[GW (G₀W₀@PBE)] tetragonal Al1 Ga2 P3 (I-4m2): theoretical bandgap energy = 2.19 eV